Computed values

At the r2SCAN meta-GGA level, InCr2B2 in Cmmm, no. 65 shows an electronic DOS in a window of about ±0.4 eV centered on the Fermi energy of 0.711 states/eV per atom and a frequency of the highest optical mode at Γ in the computed cell of 900.2 cm^-1. According to rVV10, TaNb3Se8 in R-3m has an electronic DOS in a window of about ±0.4 eV centered on the Fermi energy of 0.565 states/eV per atom, a polycrystalline shear modulus in the Voigt-Reuss-Hill approximation of 18.87 GPa, a modulus of elasticity (Hill average) of 48.99 GPa, a C11 of 112.4 GPa, a C12 of 23.32 GPa and a C13 of 15.29 GPa. At the DFT-LDA level, Mo2CrLi3O6 in C2/m, no. 12 (remark: not the ground state) shows an electronic DOS in a window of about ±0.4 eV centered on the Fermi energy of 0.249 states/eV per atom, a spin polarization P close to the Fermi level of -23.39 % and a maximum site-projected spin moment of 1.815 Bohr magnetons. At the r²SCAN+SOC level, NiPtPd8Bi2 in C2/m (at 6 GPa) shows an electronic DOS in a window of about ±0.4 eV centered on the Fermi energy of 0.788 states/eV per atom. According to r2SCAN meta-GGA, WMo5Nb4Ta2 in I4/mmm, no. 139 has an electronic DOS in a window of about ±0.4 eV centered on the Fermi energy of 0.721 states/eV per atom, a frequency of the highest optical mode at Γ in the computed cell of 254.4 cm^-1 and an E_mix (ref. TaNb2Mo3 and TaNb2W3, both P4/mmm) of -0.953 meV per atom. According to HSE06 hybrid DFT, Cd3ScLuLa in I4/mmm, no. 139 has an electronic DOS in a window of about ±0.4 eV centered on the Fermi energy of 0.713 states/eV per atom. At the r2SCAN meta-GGA level, Ag2PbSTe2 in Cmc21 shows an electronic DOS in a window of about ±0.4 eV centered on the Fermi energy of 0.503 states/eV per atom. At the HISS level, In2AlMgSr2 in P1, no. 1 shows an electronic DOS in a window of about ±0.4 eV centered on the Fermi energy of 0.336 states/eV per atom. At the optB86b-vdW level, Sn4Ge2Si3C3 in P1, no. 1 shows an electronic DOS in a window of about ±0.4 eV centered on the Fermi energy of 0.152 states/eV per atom. At the r2SCAN meta-GGA level, ErSr3Mg8 in P-4m2, no. 115 (remark: doubtful) shows an electronic DOS in a window of about ±0.4 eV centered on the Fermi energy of 0.841 states/eV per atom. According to r2SCAN meta-GGA, Ga2Au2ScY in C2/m, no. 12 has an electronic DOS in a window of about ±0.4 eV centered on the Fermi energy of 0.402 states/eV per atom. At the r2SCAN meta-GGA level, V5Cr in Cmmm shows an electronic DOS in a window of about ±0.4 eV centered on the Fermi energy of 1.321 states/eV per atom. At the HSE06 hybrid DFT level, ordered Ba0.5Ca0.5PAs in P-1, no. 2 shows an electronic DOS in a window of about ±0.4 eV centered on the Fermi energy of 0.098 states/eV per atom. At the r2SCAN meta-GGA level, Pt9CdIn2 in P-3m1 shows an electronic DOS in a window of about ±0.4 eV centered on the Fermi energy of 0.717 states/eV per atom, a frequency of the highest optical mode at Γ in the computed cell of 183.8 cm^-1 and an E_mix (ref. Pt3In and Pt3Cd, both Pm-3m) of 0.620 meV per atom. According to DFT-LDA, Au2MgLi in Cmmm, no. 65 has an electronic DOS in a window of about ±0.4 eV centered on the Fermi energy of 0.272 states/eV per atom. According to r2SCAN meta-GGA, ordered Ba0.5Sr0.5Au2AgZn2 in C2/m, no. 12 (P = 6 GPa) has an electronic DOS in a window of about ±0.4 eV centered on the Fermi energy of 0.326 states/eV per atom.